First-principles data

Within HSE06 ΔSCF on r2SCAN geometries, an yttrium–oxygen divacancy (Va_Y–Va_O) in cubic Y2O3 [Ia-3] (charge -1, on the Y site with 6 O at 2.25 to 2.33 Å, atom: Y with 6 O at 2.14 to 2.40 Å, 3.4 Å from the defect) (remark: such values missed their lab check, which had only other elements) is found to have a ΔE_B(Y 3d) relative to the same site in the perfect lattice of -0.78 eV and an Y 3d XPS chemical shift vs. the mean of all yttrium sites in the defect-free crystal of -0.70 eV.